Simulation summary

crystal  space group  theory  remark  formation enthalpy [eV per atom]
La2Ni3Pd4  Fmmm  PBEsol  -  -0.50
MoNi₅  P6̄2m, #189  mBEEF  doubtful: it includes the strain energy of another functional's geometry  0.01
Pb₆Se₂SBr₆  C2/m, #12  rev-vdW-DF2  doubtful: it relaxed to a cell whose proportions differ from the given one's by over 8%  -0.91
AgCd₂GaSe₄  Cm, #8  r²SCAN+D4  doubtful: it includes the strain energy of another functional's geometry  -0.58
AlGa₃Sn₄Te₄  Pm, #6  HSE06+D3(BJ)  -  -0.19
RbKSrCr2O8  R3m  r2SCAN  -  -2.34
MgBe2P2  P-3m1  PBEsol  -  -0.50
Na₃InSb₂  P2₁/c, #14  HSE06  -  -0.47